[DFT (r2SCAN)] CsScO2 (Pbca): heat of formation = -2.9 eV/atom
[DFT (PBEsol)] RaBa₂₃Bi₁₅O₆₀(NO₄) (R3m): heat of formation = -1.8 eV/atom